We ran r2SCAN shifted to the HSE06 gap on K2CaMgF6 (P4/mmm) and found that its long-wavelength limit of the optical refractive index n$_{∞}$ is 1.41, its clamped-ion dielectric permittivity ε(∞) is 1.98, its refractive index at a wavelength of 589 nm is 1.41, its Δn(λ → ∞) is 0.004, its birefringence at a wavelength of 589 nm is 0.004 and its reciprocal dispersive power is 110. We ran r2SCAN shifted to the HSE06 gap on Rb$_{2}$TlSbO$_{4}$ (I-4) and found that its long-wavelength limit of the optical refractive index n$_{∞}$ is 1.85, its clamped-ion dielectric permittivity ε(∞) is 3.42, its refractive index at a wavelength of 589 nm is 1.92, its Δn(λ → ∞) is 0.054, its birefringence at a wavelength of 589 nm is 0.062 and its reciprocal dispersive power is 14. We ran r2SCAN shifted to the HSE06 gap on PbNpZrO6 (P-31c) and found that its long-wavelength limit of the optical refractive index n$_{∞}$ is 2.19, its clamped-ion dielectric permittivity ε(∞) is 4.79, its refractive index at a wavelength of 589 nm is 2.28, its Δn(λ → ∞) is 0.157, its birefringence at a wavelength of 589 nm is 0.166 and its reciprocal dispersive power is 16. When ordered Sn$_{0.5}$Ge$_{0.5}$Te (R-3m) is calculated with r2SCAN+rVV10 shifted to the HSE06 gap, the long-wavelength limit of the optical refractive index n$_{∞}$ is 7.55, the clamped-ion dielectric permittivity ε(∞) is 56.9, the refractive index at a wavelength of 589 nm is 3.38, the Δn(λ → ∞) is 0.082, the birefringence at a wavelength of 589 nm is 0.048 and the direct optical absorption onset E$_{onset}$ at 1 μm⁻¹ is 0.49 eV. When CdI2-type MgI$_{2}$ is calculated with r2SCAN shifted to the HSE06 gap with spin–orbit coupling, the long-wavelength limit of the optical refractive index n$_{∞}$ is 2.07, the clamped-ion dielectric permittivity ε(∞) is 4.27, the refractive index at a wavelength of 589 nm is 2.14, the Δn(λ → ∞) is 0.037, the birefringence at a wavelength of 589 nm is 0.043 and the reciprocal dispersive power is 22. When ordered Na$_{0.5}$Li$_{0.5}$TaS$_{2}$ (P-3m1) is calculated with r2SCAN shifted to the HSE06 gap, the long-wavelength limit of the optical refractive index n$_{∞}$ is 3.18, the clamped-ion dielectric permittivity ε(∞) is 10.1, the refractive index at a wavelength of 589 nm is 4.56, the Δn(λ → ∞) is 0.719, the birefringence at a wavelength of 589 nm is 2.252 and the direct optical absorption onset E$_{onset}$ at 1 μm⁻¹ is 2.05 eV. We ran r2SCAN+rVV10 shifted to the HSE06 gap on Rb$_{6}$MnS$_{4}$ (P6$_{3}$mc) and found that its long-wavelength limit of the optical refractive index n$_{∞}$ is 1.88, its clamped-ion dielectric permittivity ε(∞) is 3.55, its refractive index at a wavelength of 589 nm is 1.98, its Δn(λ → ∞) is 0.010, its birefringence at a wavelength of 589 nm is 0.026 and its direct optical absorption onset E$_{onset}$ at 1 μm⁻¹ is 2.57 eV. When GdH$_{2}$Cl (R-3m) is calculated with r2SCAN+rVV10 shifted to the HSE06 gap, the long-wavelength limit of the optical refractive index n$_{∞}$ is 2.16, the clamped-ion dielectric permittivity ε(∞) is 4.67, the refractive index at a wavelength of 589 nm is 2.27, the Δn(λ → ∞) is 0.166, the birefringence at a wavelength of 589 nm is 0.220 and the direct optical absorption onset E$_{onset}$ at 1 μm⁻¹ is 2.91 eV. When Na$_{3}$MnCr$_{3}$S$_{8}$ (R-3m) is calculated with r2SCAN shifted to the HSE06 gap, the long-wavelength limit of the optical refractive index n$_{∞}$ is 2.77, the clamped-ion dielectric permittivity ε(∞) is 7.68, the refractive index at a wavelength of 589 nm is 3.12, the Δn(λ → ∞) is 0.419, the birefringence at a wavelength of 589 nm is 0.618 and the direct optical absorption onset E$_{onset}$ at 1 μm⁻¹ is 1.45 eV. When ordered Cs$_{0.5}$Na$_{0.5}$SrCl$_{3}$ (R3) is calculated with r2SCAN+rVV10 shifted to the HSE06 gap, the long-wavelength limit of the optical refractive index n$_{∞}$ is 1.60, the clamped-ion dielectric permittivity ε(∞) is 2.57, the refractive index at a wavelength of 589 nm is 1.62, the Δn(λ → ∞) is 0.006, the birefringence at a wavelength of 589 nm is 0.007 and the reciprocal dispersive power is 47. When TlCoF$_{4}$ (C2/c) is calculated with r2SCAN+U shifted to the HSE06 gap, the long-wavelength limit of the optical refractive index n$_{∞}$ is 1.87, the clamped-ion dielectric permittivity ε(∞) is 3.49, the refractive index at a wavelength of 589 nm is 1.97, the Δn(λ → ∞) is 0.100, the birefringence at a wavelength of 589 nm is 0.149 and the reciprocal dispersive power is 7.4. We ran r2SCAN+rVV10 shifted to the HSE06 gap on C$_{16}$H$_{14}$O$_{6}$Zn (P2$_{1}$) and found that its long-wavelength limit of the optical refractive index n$_{∞}$ is 1.85, its clamped-ion dielectric permittivity ε(∞) is 3.43, its refractive index at a wavelength of 589 nm is 1.94, its Δn(λ → ∞) is 0.402, its birefringence at a wavelength of 589 nm is 0.551 and its reciprocal dispersive power is 11. We ran r2SCAN+U+rVV10 shifted to the HSE06 gap on KCoFe$_{2}$Cl$_{8}$ (P1) and found that its long-wavelength limit of the optical refractive index n$_{∞}$ is 1.85, its clamped-ion dielectric permittivity ε(∞) is 3.41, its refractive index at a wavelength of 589 nm is 1.91, its Δn(λ → ∞) is 0.037, its birefringence at a wavelength of 589 nm is 0.025 and its direct optical absorption onset E$_{onset}$ at 1 μm⁻¹ is 1.46 eV. When Sr$_{2}$BiSbO$_{6}$ (C2/m) is calculated with r2SCAN shifted to the HSE06 gap, the long-wavelength limit of the optical refractive index n$_{∞}$ is 2.10, the clamped-ion dielectric permittivity ε(∞) is 4.40, the refractive index at a wavelength of 589 nm is 2.17, the Δn(λ → ∞) is 0.051, the birefringence at a wavelength of 589 nm is 0.057 and the reciprocal dispersive power is 20. When Rb$_{2}$Mg$_{5}$As$_{4}$ (Cmcm) is calculated with r2SCAN+rVV10 shifted to the HSE06 gap, the long-wavelength limit of the optical refractive index n$_{∞}$ is 2.70, the clamped-ion dielectric permittivity ε(∞) is 7.26, the refractive index at a wavelength of 589 nm is 3.10, the Δn(λ → ∞) is 0.037, the birefringence at a wavelength of 589 nm is 0.056 and the direct optical absorption onset E$_{onset}$ at 1 μm⁻¹ is 2.17 eV. We ran r2SCAN+rVV10 shifted to the HSE06 gap on Fr2ThI6 (Fm-3m) and found that its long-wavelength limit of the optical refractive index n$_{∞}$ is 2.00, its clamped-ion dielectric permittivity ε(∞) is 4.00, its refractive index at a wavelength of 589 nm is 2.08, its reciprocal dispersive power is 16, its direct optical absorption onset E$_{onset}$ at 1 μm⁻¹ is 4.06 eV and its calculated optical absorption onset relative to E$_{g}$ is 0.19 eV. We ran r2SCAN shifted to the HSE06 gap on Sr2AgWO6 (C2/m) and found that its long-wavelength limit of the optical refractive index n$_{∞}$ is 2.54, its clamped-ion dielectric permittivity ε(∞) is 6.47, its refractive index at a wavelength of 589 nm is 3.09, its Δn(λ → ∞) is 0.664, its birefringence at a wavelength of 589 nm is 1.842 and its direct optical absorption onset E$_{onset}$ at 1 μm⁻¹ is 2.01 eV. We ran r2SCAN+U shifted to the HSE06 gap on Rb$_{2}$CrO$_{3}$ (C2/c) and found that its long-wavelength limit of the optical refractive index n$_{∞}$ is 1.83, its clamped-ion dielectric permittivity ε(∞) is 3.35, its refractive index at a wavelength of 589 nm is 1.87, its Δn(λ → ∞) is 0.133, its birefringence at a wavelength of 589 nm is 0.150 and its reciprocal dispersive power is 29. When ZnIn2S4 (phase not stated) is measured, the electronic permittivity is 6 (in the basal plane, 300 K, uniaxial (non-spinel) modification, infrared). When ZnIn$_{2}$S$_{4}$ (R3m) is calculated with r2SCAN+rVV10 shifted to the HSE06 gap, the long-wavelength limit of the optical refractive index n$_{∞}$ is 2.58, the clamped-ion dielectric permittivity ε(∞) is 6.66, the refractive index at a wavelength of 589 nm is 2.81, the Δn(λ → ∞) is 0.181, the birefringence at a wavelength of 589 nm is 0.415 and the direct optical absorption onset E$_{onset}$ at 1 μm⁻¹ is 1.68 eV. We ran r2SCAN+rVV10 shifted to the HSE06 gap on C22H18Br2N2O8 (C2/m) and found that its long-wavelength limit of the optical refractive index n$_{∞}$ is 1.79, its clamped-ion dielectric permittivity ε(∞) is 3.21, its refractive index at a wavelength of 589 nm is 1.84, its Δn(λ → ∞) is 0.439, its birefringence at a wavelength of 589 nm is 0.494 and its reciprocal dispersive power is 21. When LiCaBiF$_{6}$ (P-31c) is calculated with r2SCAN shifted to the HSE06 gap with spin–orbit coupling, the long-wavelength limit of the optical refractive index n$_{∞}$ is 1.60, the clamped-ion dielectric permittivity ε(∞) is 2.57, the refractive index at a wavelength of 589 nm is 1.63, the Δn(λ → ∞) is 0.005, the birefringence at a wavelength of 589 nm is 0.005 and the reciprocal dispersive power is 38. When GaI2 (C2/m) is calculated with r2SCAN+rVV10 shifted to the HSE06 gap, the long-wavelength limit of the optical refractive index n$_{∞}$ is 2.21, the clamped-ion dielectric permittivity ε(∞) is 4.86, the refractive index at a wavelength of 589 nm is 2.39, the Δn(λ → ∞) is 0.182, the birefringence at a wavelength of 589 nm is 0.218 and the direct optical absorption onset E$_{onset}$ at 1 μm⁻¹ is 2.50 eV. We ran r2SCAN+rVV10 shifted to the HSE06 gap on Cs$_{2}$EuBr$_{2}$Cl$_{2}$ (I4/mmm) and found that its long-wavelength limit of the optical refractive index n$_{∞}$ is 1.64, its clamped-ion dielectric permittivity ε(∞) is 2.68, its refractive index at a wavelength of 589 nm is 1.67, its Δn(λ → ∞) is 0.000, its birefringence at a wavelength of 589 nm is 0.009 and its reciprocal dispersive power is 22. We ran r2SCAN shifted to the HSE06 gap on CsAg$_{2}$F$_{6}$ (R-3) and found that its long-wavelength limit of the optical refractive index n$_{∞}$ is 2.43, its clamped-ion dielectric permittivity ε(∞) is 5.92, its refractive index at a wavelength of 589 nm is 0.71, its Δn(λ → ∞) is 0.905, its birefringence at a wavelength of 589 nm is 1.148 and its direct optical absorption onset E$_{onset}$ at 1 μm⁻¹ is 1.29 eV. Measurements on GeS2 (amorphous) find a refractive index of 2.1635 (at 532 nm). When δ-GeS$_{2}$ is calculated with r2SCAN+rVV10 shifted to the HSE06 gap, the long-wavelength limit of the optical refractive index n$_{∞}$ is 2.32, the clamped-ion dielectric permittivity ε(∞) is 5.36, the refractive index at a wavelength of 589 nm is 2.42, the Δn(λ → ∞) is 0.028, the birefringence at a wavelength of 589 nm is 0.030 and the reciprocal dispersive power is 17. We ran r2SCAN+rVV10 shifted to the HSE06 gap on C$_{4}$H$_{3}$NO$_{3}$ (P2$_{1}$/c) and found that its long-wavelength limit of the optical refractive index n$_{∞}$ is 1.74, its clamped-ion dielectric permittivity ε(∞) is 3.04, its refractive index at a wavelength of 589 nm is 1.79, its Δn(λ → ∞) is 0.280, its birefringence at a wavelength of 589 nm is 0.318 and its reciprocal dispersive power is 22. When Cs$_{4}$NaCuO$_{2}$Se (P4/mmm) is calculated with r2SCAN+rVV10 shifted to the HSE06 gap, the long-wavelength limit of the optical refractive index n$_{∞}$ is 1.85, the clamped-ion dielectric permittivity ε(∞) is 3.44, the refractive index at a wavelength of 589 nm is 1.93, the Δn(λ → ∞) is 0.001, the birefringence at a wavelength of 589 nm is 0.004 and the direct optical absorption onset E$_{onset}$ at 1 μm⁻¹ is 3.18 eV. We ran r2SCAN+U shifted to the HSE06 gap on SrV$_{2}$O$_{5}$ (Pmmn) and found that its long-wavelength limit of the optical refractive index n$_{∞}$ is 1.98, its clamped-ion dielectric permittivity ε(∞) is 3.91, its refractive index at a wavelength of 589 nm is 2.03, its Δn(λ → ∞) is 0.142, its birefringence at a wavelength of 589 nm is 0.135 and its reciprocal dispersive power is 24. When TlLaI (R-3m) is calculated with r2SCAN+rVV10 shifted to the HSE06 gap, the long-wavelength limit of the optical refractive index n$_{∞}$ is 3.50, the clamped-ion dielectric permittivity ε(∞) is 12.3, the refractive index at a wavelength of 589 nm is 3.81, the Δn(λ → ∞) is 0.342, the birefringence at a wavelength of 589 nm is 0.326 and the direct optical absorption onset E$_{onset}$ at 1 μm⁻¹ is 1.34 eV. We ran r2SCAN+rVV10 shifted to the HSE06 gap on AgSbS$_{3}$ (R-3) and found that its long-wavelength limit of the optical refractive index n$_{∞}$ is 3.09, its clamped-ion dielectric permittivity ε(∞) is 9.56, its refractive index at a wavelength of 589 nm is 3.68, its Δn(λ → ∞) is 0.388, its birefringence at a wavelength of 589 nm is 0.407 and its direct optical absorption onset E$_{onset}$ at 1 μm⁻¹ is 1.11 eV. When ScPSe$_{3}$S (P-1) is calculated with r2SCAN+rVV10 shifted to the HSE06 gap, the long-wavelength limit of the optical refractive index n$_{∞}$ is 2.60, the clamped-ion dielectric permittivity ε(∞) is 6.75, the refractive index at a wavelength of 589 nm is 2.87, the Δn(λ → ∞) is 0.285, the birefringence at a wavelength of 589 nm is 0.442 and the direct optical absorption onset E$_{onset}$ at 1 μm⁻¹ is 2.18 eV. We ran r2SCAN shifted to the HSE06 gap on Li2YInS4 (P2/m) and found that its long-wavelength limit of the optical refractive index n$_{∞}$ is 2.42, its clamped-ion dielectric permittivity ε(∞) is 5.84, its refractive index at a wavelength of 589 nm is 2.57, its Δn(λ → ∞) is 0.083, its birefringence at a wavelength of 589 nm is 0.108 and its direct optical absorption onset E$_{onset}$ at 1 μm⁻¹ is 2.67 eV.